Computed values

Compound & Case & Method & Result \\
\hline
an isolated pair of neutral Sc and Se atoms & lowest electronic state found, spin-unrestricted & scalar-relativistic r2SCAN & net number of unpaired spins (1.2 Å apart) 3; net number of unpaired spins (1.3 Å apart) 3; net number of unpaired spins (1.4 Å apart) 3; net number of unpaired spins (1.5 Å apart) 1; net number of unpaired spins (1.6 Å apart) 1; net number of unpaired spins (1.8 Å apart) 1 \\
aqueous [Cr(OH)3(H2O)3] complex & octahedral, quartet & ωB97M-V/SMD//B3LYP-D4 with no outer waters & intrinsic atomic orbital charge on Cr 1.50 e; mean intrinsic atomic orbital charge per hydroxide ligand -0.63 e; mean intrinsic atomic orbital charge per water ligand 0.13 e; intrinsic atomic orbital charge on the most positive H 0.433 e; spin population on Cr 2.89 \\